compound  symmetry  case  functional  shortest Ge–Ge bond length at peak stress among bonds present in the unstrained crystal [Å]  max. Ge-Ge interatomic distance at max. stress (zero-strain neighbor list) [Å]  shortest Ge–Si bond length at peak stress among bonds present in the unstrained crystal [Å]  largest separation of initially neighbouring germanium and silicon atoms at the highest stress reached [Å]
germanium  Fd-3m  ordered Si-for-Ge substitution (1 per 8 Ge sites), cell formula Ge<sub>7</sub>Si, SG P-43m, charge 0, shear plane (111), shear direction [11-2], other σ<sub>ij</sub> = 0  DFT-r2SCAN  2.44  2.53  2.4  2.47